DFT results

- CuInAl3GaO8 in R3m: r2SCAN theoretical Eg^dir 0.184 eV
- AlGe2Sb in I-42d: r2SCAN theoretical Eg^dir 0.650 eV
- Li3PS4 in P-43m: r2SCAN theoretical Eg^dir 1.970 eV
- MgTiRhIn in F-43m: r2SCAN theoretical Eg^dir 1.281 eV